Task: estimate the r²SCAN on HSE06 geometries result for Tc_Al in alpha-alumina in #167 (charge -1, spin 1/2, about C3 symmetry, nucleus: Al with 6 O at 1.84 to 2.02 Å, 2.76 Å from the atom with the most spin, mean of 3 alike).
Answer: quadrupole coupling eQVzz/h of ²⁷Al -1.39 MHz and net spin on the atom (in its Voronoi cell) 0.001 electrons

Task: estimate the HSE result for Ca_Al–B_Al in wurtzite aluminum nitride in #186 (charge +1, spin 1, about C1 symmetry, nucleus: Al with 4 N at 1.84 to 1.92 Å, 1.88 Å from the atom with the most spin).
Answer: quadrupole coupling eQVzz/h of ²⁷Al -8.74 MHz, field-gradient asymmetry η 0.78, net spin on the atom (in its Voronoi cell) 0.001 electrons, net s spin on the atom (in its PAW sphere) -0.006 electrons, net p spin on the atom (in its PAW sphere) -0.010 electrons and net d spin on the atom (in its PAW sphere) 0.009 electrons